Simulation summary

Formula; Space group; Theory; Result
orthorhombic Cu2HgGeS2Se2; No. 42; SevenNet-0 (machine-learned potential); atomic volume 22.2 Å3/atom
orthorhombic TaNiGe; No. 44; SevenNet-0 (machine-learned potential); bulk modulus 171 GPa